1. trigonal MoSiN2 (#156): DFT-LDA N(E) within ~0.2 eV of E_F 0.151 states/eV per atom, Fermi velocity averaged over the Fermi surface 1.314 10⁵ m/s
2. tetragonal BaRu2BP (#107): WC N(E) within ~0.2 eV of E_F 0.234 states/eV per atom
3. In4PSb3 (R3m), -3% biaxial strain in the (0001) plane: DFT (PBEsol) N(E) within ~0.2 eV of E_F 0.051 states/eV per atom, E_strained − E_unstrained 17.93 meV/atom, mean in-plane stress σ_∥ (positive = tensile) -3.085 GPa
4. trigonal ordered TiS1.5Te0.5 (#156): BEEF-vdW N(E) within ~0.2 eV of E_F 0.440 states/eV per atom
5. tetragonal TaNi2Si3 (#115): r2SCAN+rVV10 N(E) within ~0.2 eV of E_F 0.453 states/eV per atom
6. rhombohedral ordered BaGa0.5Al0.5 (#160), +3% isotropic strain within the (0001) plane: DFT-LDA N(E) within ~0.2 eV of E_F 0.775 states/eV per atom, E_strained − E_unstrained 14.12 meV/atom, mean in-plane stress σ_∥ (positive = tensile) 1.856 GPa
7. orthorhombic V5Pt (#65): DFT-LDA N(E) within ~0.2 eV of E_F 0.880 states/eV per atom
8. TiNiCu (I4mm): HSE06 hybrid DFT N(E) within ~0.2 eV of E_F 0.311 states/eV per atom, Fermi velocity averaged over the Fermi surface 5.194 10⁵ m/s
9. HfZr3C4 (Pm-3m): WC N(E) within ~0.2 eV of E_F 0.147 states/eV per atom
10. HfTe2 (P63mc): optB88-vdW N(E) within ~0.2 eV of E_F 0.235 states/eV per atom
11. Ta4AlW5 (P4/mmm), +1% biaxial strain in the (001) plane: optB88-vdW N(E) within ~0.2 eV of E_F 0.701 states/eV per atom
12. orthorhombic TaZr3 (#25): SOGGA N(E) within ~0.2 eV of E_F 1.122 states/eV per atom, Fermi velocity averaged over the Fermi surface 3.416 10⁵ m/s
13. tetragonal BaCa2MgO (#123): DFT (PBEsol) N(E) within ~0.2 eV of E_F 0.521 states/eV per atom, polycrystalline shear modulus in the Voigt-Reuss-Hill approximation 22.38 GPa, VRH-averaged elastic modulus E 55.74 GPa, c11 58.60 GPa, c12 37.53 GPa, c13 18.14 GPa
14. cubic Nb6InSn (#200), uniaxial ε_[001] = +2%, ε_⊥ = 0: OFR2 N(E) within ~0.2 eV of E_F 1.482 states/eV per atom
15. tetragonal PtRuNi2Si2 (#99): rev-vdW-DF2 N(E) within ~0.2 eV of E_F 0.738 states/eV per atom
16. AlB2-type magnesium diboride, +1.5% [11-20] uniaxial strain: HSE06 hybrid DFT N(E) within ~0.2 eV of E_F 0.189 states/eV per atom, Fermi velocity averaged over the Fermi surface 9.426 10⁵ m/s, E_strained − E_unstrained 2.181 meV/atom, applied uniaxial stress (σ > 0 for tension) 6.475 GPa
17. cubic Ca3MgN (#221), at the lattice parameters of Sr3MgN: r2SCAN meta-GGA N(E) within ~0.2 eV of E_F 0.643 states/eV per atom, direction-averaged Drude plasma frequency 3.252 eV, direction-averaged ρλ 21.29 10⁻¹⁶ Ω m²
18. Ta4Au (I4/m): r2SCAN+SOC N(E) within ~0.2 eV of E_F 0.849 states/eV per atom
19. PdAu3Zn4 (P4/mmm): r2SCAN meta-GGA N(E) within ~0.2 eV of E_F 0.262 states/eV per atom
20. trigonal Nb2Ru (#164), at p = 8 GPa: DFT-LDA N(E) within ~0.2 eV of E_F 0.488 states/eV per atom
21. orthorhombic NbRh5 (#65), +2.4% isotropic strain within the (001) plane: DFT (PBEsol) N(E) within ~0.2 eV of E_F 0.891 states/eV per atom, E_strained − E_unstrained 21.50 meV/atom, mean in-plane stress σ_∥ (positive = tensile) 9.631 GPa
22. V6N (P-31m), on the lattice of Mn6N: r2SCAN+rVV10 N(E) within ~0.2 eV of E_F 1.151 states/eV per atom
23. tetragonal ordered CdS0.5Se0.5 (#141), at p = 2 GPa: PBEsol+D3(BJ) N(E) within ~0.2 eV of E_F 0.242 states/eV per atom
24. tetragonal KBiNb2O6 (#99): TPSS N(E) within ~0.2 eV of E_F 0.360 states/eV per atom